First-principles data

[optB88-vdW//rev-vdW-DF2] the reaction Ti(NH3)Br2* → TiBr2* + NH3* on N/Ti-terminated TiN(100) (remark: the same calculation in rev-vdW-DF2 missed its lab check): activation energy from the adsorbed reactant = 0.23 eV